| formula | symmetry | case | theory | N(E) within ~0.2 eV of E$_{F}$ [states/eV per atom] | elastic strain energy [meV/atom] | σ (uniaxial, tension positive) [GPa] |
|---|---|---|---|---|---|---|
| TaW2S6 | Cm | +1.6% uniaxial strain along [010] | rev-vdW-DF2 | 0.316 | 2.788 | 3.168 |